Computed values

With DFT (r2SCAN), we obtain for Zn at the Σ5 (310)[001] symmetric tilt grain boundary in bcc W (substituting for W, 3.15 solute atoms per nm²) a minimum Zn–W separation of 2.56 Å, a Bader charge on the zinc solute of -0.19 e and an increase in normal expansion over the pure, solute-free grain boundary of -0.08 Å.